Computed values

[mTASK] orthorhombic Na4CuAgCl6 (Cmmm): electron band mass = 0.52 mₑ
[optB88-vdW] MoAs2 (Cmc21), (110) surface, 9.3 Å film: workfunction = 5.0 eV
[OFR2] tetragonal SrMg2AuGa (I4mm), neutral missing gallium atom, 25-atom cell: average DOS within approximately ±0.4 eV of the Fermi level = 0.527 states/eV per atom
[r²SCAN] trigonal ZrNb2MoN4 (P3m1), neutral missing zirconium atom, 32-atom cell: average DOS within approximately ±0.4 eV of the Fermi level = 0.228 states/eV per atom
[PBEsol] tetragonal Cd2SnS4 (I-4): formation enthalpy = -0.5 eV atom⁻¹
[r²SCAN] Zr2O, slab cut parallel to the (010) plane, about 8 Å thick, with Ti for the outermost Zr: magnetic moment = 0.5 μB per atom
[HSE06] Mg3Sc12Zr (P4/mmm): average DOS within approximately ±0.4 eV of the Fermi level = 1.015 states/eV per atom
[HSE06] monoclinic YRh2PtB (P2/m), lanthanum substitutional on yttrium, 1 in 6: average DOS within approximately ±0.4 eV of the Fermi level = 0.069 states/eV per atom
[PBEsol] Mg12PtIn3 (P4/mmm), Sn substituting for In (site 2 of 2), 1 in 6: energy of substitution = -0.3 eV
[PBEsol] Cs2NaLiTeSe (I212121): formation enthalpy = -1.1 eV atom⁻¹
[PBEsol] monoclinic TiCoNi2Si2 (P21/m), neutral missing nickel atom (4-fold site), 24-atom cell: average DOS within approximately ±0.4 eV of the Fermi level = 0.690 states/eV per atom
[LDA] triclinic Sn3Ge4 (P-1): average DOS within approximately ±0.4 eV of the Fermi level = 0.078 states/eV per atom
[PET-OMat-S (machine-learned potential)] (010)-oriented orthorhombic BaMg5Pt2 surface (Immm), 12.2 Å film: specific surface energy = 0.6 J m⁻²
[r²SCAN] orthorhombic Sc5Te2 (Cmcm), neutral missing tellurium atom (site 1 of 2), 28-atom cell, Sc-rich: defect formation enthalpy ΔH_f = 1.3 eV
[PET-MAD-S 1.6 (machine-learned potential)] trigonal Sn2Pt3S3Se7 (P3m1), neutral sulfur-on-selenium antisite defect (site 3 of 7), 45-atom cell, from the pure elements (remark: doubtful: it includes the strain energy of another functional's geometry): defect formation enthalpy ΔH_f = -0.2 eV
[GAM] rhombohedral NaLa2FeO6 (R-3), neutral hydrogen interstitial, 30-atom cell: calculated largest eigenvalue gap in the neighborhood of the Fermi level = 1.054 eV, calculated E_LUMO − E_HOMO = 0.000 eV